DFT results

N12 predicts that Sn5STe4 (space group Imm2) (+3% biaxial strain in the (100) plane, other dimensions held) has a calculated min. direct gap of 0.433 eV.

DFT-PBEsol gives CsNaBi2Ti4O12 (space group Amm2) (-1.5% biaxial strain in the (001) plane) a calculated min. direct gap of 2.342 eV.

rSCAN predicts that C10H8N2 (space group P21/c) has a calculated min. direct gap of 3.448 eV.

HSE06+D3(BJ) predicts that C20H16Cl4Cu4P4 (space group P-1) has a calculated min. direct gap of 2.697 eV, an arithmetic mean of the Voigt and Reuss shear moduli of 4.13 GPa, a Hill-averaged Young's modulus of 11.14 GPa and a Poisson's ratio (Voigt–Reuss–Hill average) of 0.350.

M06-SX gives Ti4Sn3SrO12 (space group Amm2) (-1.5% uniaxial strain along [010]) a calculated min. direct gap of 2.844 eV.

TPSSh gives CdK2GeSe4 (space group I-4) a calculated min. direct gap of 2.449 eV and a median photon energy hν for optical transitions of 6.027 eV.

M05-2X gives PbRb2Br4 (space group C2/m) (on the lattice of Rb2PbI4) a calculated min. direct gap of 6.106 eV.

r2SCAN+D3(BJ) predicts that C10H12N4O5Se (space group P1) has a calculated min. direct gap of 3.389 eV.

Measurements on unstrained RbCl (rock salt, Fm-3m) find a band gap of 8.5 eV (mostly low-temperature values). HSE06@PBE predicts that RbCl (space group Fm-3m) (on the lattice of KCl) has a calculated min. direct gap of 6.819 eV.

MS2 gives ZrMgTe2 (space group P63/mmc) (at 2 GPa) a calculated min. direct gap of 0.617 eV.

DFT-HSE06 predicts that SnSi4O9 (space group C2) (at 1.5 GPa) has a calculated min. direct gap of 4.537 eV.

TASK gives ScOF (space group Pmmn) a calculated min. direct gap of 5.798 eV.

PBE0-1/3 gives HgCd2MgS4 (space group I-42m) (-0.8% uniaxial strain along [100]) a calculated min. direct gap of 3.405 eV and a median photon energy hν for optical transitions of 8.237 eV.

optB88-vdW gives SeO3 (space group P-421c) (at 2 GPa) a calculated min. direct gap of 2.487 eV.

HSE06+D3(BJ) gives PtTiO4 (space group C2/m) a calculated min. direct gap of 3.447 eV and a median photon energy hν for optical transitions of 7.236 eV.

DSH predicts that HgAgSI (space group Pmma) (+2.4% biaxial strain in the (001) plane) has a calculated min. direct gap of 2.849 eV.

DFT-r2SCAN gives Tl2TeO4 (space group I4/mmm) a calculated min. direct gap of 2.469 eV.

DFT-PBEsol gives CuLi2SbS4 (space group Pc) a calculated min. direct gap of 0.954 eV.

DFT-HSE06 predicts that HfO (space group P-62m) (-3% uniaxial strain along [11-20]) has a calculated min. direct gap of 0.531 eV, an E_strained − E_unstrained of 12.61 meV per atom and a uniaxial stress (tension positive) of -10.82 GPa.

HSE06@PBE predicts that wurtzite GeC (-2.25% biaxial strain in the (0001) plane, other dimensions held) has a calculated min. direct gap of 4.675 eV.

CAM-B3LYP predicts that HgO (space group P63mc) (remark: doubtful) has a calculated min. direct gap of 1.437 eV.

B1WC gives InAgGeS4 (space group I-4) a calculated min. direct gap of 2.799 eV.

Experiment gives TiBaO3 (Pm-3m) at ambient pressure a band gap of 3.41 eV (thermal gap from high-temperature equilibrium conductivity (above 600 C), conductivity minimum vs PO2). DFT (LDA) predicts that TiBaO3 (space group Pm-3m) (at 12 GPa) has a calculated min. direct gap of 1.899 eV.

DFT-PBEsol predicts that Ba2CdSe2F2 (space group P-4m2) has a calculated min. direct gap of 1.892 eV.

PBE0 gives Ag2ZnSnS4 (space group Ama2) a calculated min. direct gap of 1.830 eV.

M06-SX gives CdPbSeTe (space group P-4m2) a calculated min. direct gap of 1.510 eV.

DFT-PBEsol predicts that WY6S12 (space group R-3) has a calculated min. direct gap of 0.695 eV.

TPSS predicts that OF2 (space group P42/mnm) has a calculated min. direct gap of 1.167 eV.

DFT (LDA) predicts that CdCN2 (space group R-3m) (-1.6% biaxial strain in the (0001) plane) has a calculated min. direct gap of 2.331 eV.

In the lab, BeO (P63mc) shows a band gap of 10.63 eV (wurtzite, 77 K, direct). GW (G₀W₀@PBE) predicts that wurtzite BeO has a calculated min. direct gap of 10.38 eV.

DFT-HSE06 predicts that Mo2ZrO8 (space group P-3m1) (+2% uniaxial strain along [11-20], other dimensions held) has a calculated min. direct gap of 4.586 eV.

DFT-HSE06 predicts that Ba3MgFe2O9 (space group P-3m1) has a calculated min. direct gap of 1.497 eV and a maximum local spin moment of 2.806 Bohr magnetons.